Calculated properties

[r2SCAN meta-GGA] Ta₂CAs (R3m): bulk resistivity times mean free path along the axis where the product is largest = 10.8 ×10⁻¹⁶ Ω m²
[r²SCAN+rVV10] TlNpSnBr₆ (P3̄1c): mean atomic volume = 37.5 Å^3/atom
[r2SCAN meta-GGA] Ca3ZnAl (Cmcm): single-crystal elastic constant C44 = 25.7 GPa, single-crystal elastic constant C55 = 12.2 GPa, single-crystal elastic constant C66 = 23.7 GPa
[r2SCAN meta-GGA] V₂CrMn (P4/mmm): EFG V_zz (V) = 0.03 ×10²¹ V/m², EFG V_zz (Cr) = 1.65 ×10²¹ V/m², asymmetry parameter η of the Cr EFG tensor = 0.00, magnitude of e²qQ/h at the Cr site = 5.99 MHz, highest Cr NQR frequency = 3.00 MHz, EFG V_zz (Mn) = -1.53 ×10²¹ V/m²
[r²SCAN+U+rVV10] MnIn₆Cl₈ (R3̄): average spin moment per Mn atom including induced moments = 5 μB
[r2SCAN meta-GGA] LaEu₂TaO₆ (C2/m): net magnetization = 1.40 μB/atom
[r²SCAN+rVV10] Cu₃NpBr₈ (R3̄m): absolute local spin moment on Cu including SOC = 0.23 μB, absolute local spin moment on Np including SOC = 2.85 μB, net spin moment μ_S from a spin-orbit calculation = 1.89 μB per formula unit
[r2SCAN meta-GGA] A15 Nb₃Sn: CIELAB lightness = 79, CIE a* = 3, b* value = 1, chroma in the CIE L*a*b* colour space = 3